First-principles data

Within DFT (r2SCAN), CoNi$_2$Pt (P4/mmm) (elements: metals) is found to have a minimum swap energy ΔE$_{swap}$ over pairs of unlike atoms of -0.05 eV.
Within hybrid DFT (HSE06), GdIn$_7$Se$_{20}$ (P1) is found to have a calculated bandgap of 2.02 eV.